First-principles data

We ran r2SCAN meta-GGA on LuRh3 [P63/mmc] and found that its D_calc is 12.70 g/cm^3, its cohesive energy Ec is 5.73 eV atom⁻¹ and its DOS at EF is 0.663 per eV per atom.
When B2 LaMg [Pm-3m] is calculated with r2SCAN meta-GGA, the D_calc is 4.29 g/cm^3, the E_compound − E_competing phases is -11 meV/atom and the DOS at EF is 1.05 per eV per atom.
We ran r²SCAN+rVV10 on lutetium oxide iodide [P4/ncc] and found that its D_calc is 7.38 g/cm^3, its E_compound − E_competing phases is 13 meV/atom and its cohesive energy Ec is 5.90 eV atom⁻¹.
When AlTiO3 [R32] (non-spin-polarized) is calculated with r2SCAN meta-GGA, the D_calc is 4.32 g/cm^3 and the cohesive energy Ec is 6.51 eV atom⁻¹.
When LuTeCl [Pmmn] is calculated with vdW-DF3-opt2, the D_calc is 6.05 g/cm^3 and the E_compound − E_competing phases is 40 meV/atom.
We ran r²SCAN+rVV10 on Cs2SnGeI6 [Amm2] and found that its D_calc is 4.54 g/cm^3, its E_compound − E_competing phases is 20 meV/atom and its cohesive energy Ec is 2.76 eV atom⁻¹.
When ScAuSi [P-6m2] is calculated with r²SCAN+rVV10, the D_calc is 8.54 g/cm^3, the E_compound − E_competing phases is -59 meV/atom, the cohesive energy Ec is 5.09 eV atom⁻¹ and the DOS at EF is 0.12 per eV per atom.
When lithium fluoride [R3m] is calculated with r2SCAN meta-GGA, the D_calc is 2.19 g/cm^3, the E_compound − E_competing phases is 35 meV/atom and the cohesive energy Ec is 4.36 eV atom⁻¹. Experiment gives LiF (Fm-3m) a cohesive energy of 852 kJ/mol, or 4.42 eV per atom (atomization energy of the solid, per formula unit). Experiment gives LiF (halite type, Fm-3m) a density of 2.638 g/cm³ (X-ray density).
When NaTlRe2O8 [P-3m1] is calculated with r²SCAN+rVV10, the D_calc is 5.37 g/cm^3, the E_compound − E_competing phases is 38 meV/atom and the cohesive energy Ec is 5.31 eV atom⁻¹.
When Y4PtGa12 [Im-3m] is calculated with r2SCAN meta-GGA, the D_calc is 7.31 g/cm^3, the E_compound − E_competing phases is 0 meV/atom, the cohesive energy Ec is 3.98 eV atom⁻¹ and the DOS at EF is 0.19 per eV per atom.
We ran r2SCAN meta-GGA on MgCo4BeSi2 [P4/mmm] and found that its D_calc is 6.51 g/cm^3, its E_compound − E_competing phases is 54 meV/atom, its cohesive energy Ec is 4.55 eV atom⁻¹ and its DOS at EF is 0.17 per eV per atom.
When CdBrF [Pnma] is calculated with r²SCAN+D3, the D_calc is 5.39 g/cm^3.
When Na2LiAuTe2 [C2/c] is calculated with r²SCAN+rVV10, the D_calc is 4.97 g/cm^3, the E_compound − E_competing phases is 33 meV/atom and the cohesive energy Ec is 2.96 eV atom⁻¹.
We ran r²SCAN+rVV10 on SrLaAuPb [F-43m] and found that its D_calc is 8.79 g/cm^3, its cohesive energy Ec is 4.03 eV atom⁻¹ and its DOS at EF is 0.068 per eV per atom.
We ran r2SCAN meta-GGA on LiMnAs [R-3m] and found that its D_calc is 4.14 g/cm^3, its E_compound − E_competing phases is 26 meV/atom and its cohesive energy Ec is 3.25 eV atom⁻¹. In experiments on LiMnAs (LiMnP type, P4/nmm), the density is 4.02 g/cm³ (measured density).
We ran r2SCAN meta-GGA on Ti2PdSb3 [P-4m2] and found that its D_calc is 7.73 g/cm^3, its E_compound − E_competing phases is 115 meV/atom, its cohesive energy Ec is 3.95 eV atom⁻¹ and its DOS at EF is 0.61 per eV per atom.
When SrMg2As2 [P-3m1] is calculated with r²SCAN+rVV10, the D_calc is 3.84 g/cm^3, the E_compound − E_competing phases is -130 meV/atom and the cohesive energy Ec is 3.50 eV atom⁻¹.
When KGeBrF2 [P21/m] is calculated with r2SCAN meta-GGA, the D_calc is 3.11 g/cm^3, the E_compound − E_competing phases is 53 meV/atom and the cohesive energy Ec is 3.70 eV atom⁻¹.
We ran DFT (PBEsol) on Na4Mg5Se5Cl4 [Pmn21] and found that its D_calc is 2.66 g/cm^3.
We ran r2SCAN meta-GGA on DyRhBi [Pnma] and found that its D_calc is 11.77 g/cm^3, its E_compound − E_competing phases is 26 meV/atom and its DOS at EF is 0.47 per eV per atom.
We ran r2SCAN meta-GGA on LaB2C2 [P4/mbm] and found that its D_calc is 5.27 g/cm^3, its E_compound − E_competing phases is -94 meV/atom, its cohesive energy Ec is 6.83 eV atom⁻¹ and its DOS at EF is 0.18 per eV per atom.
We ran r2SCAN meta-GGA on Ta2Nb [P-3m1] and found that its D_calc is 13.95 g/cm^3, its E_compound − E_competing phases is 0 meV/atom, its cohesive energy Ec is 7.46 eV atom⁻¹ and its DOS at EF is 1.19 per eV per atom.
When Zr2AsTe2 [R-3m] is calculated with vdW-DF-cx, the D_calc is 6.78 g/cm^3, the E_compound − E_competing phases is -26 meV/atom and the DOS at EF is 0.40 per eV per atom.
When Zr2RhH [I4/mcm] is calculated with r2SCAN meta-GGA, the D_calc is 7.78 g/cm^3, the E_compound − E_competing phases is 56 meV/atom, the cohesive energy Ec is 5.41 eV atom⁻¹ and the DOS at EF is 0.78 per eV per atom.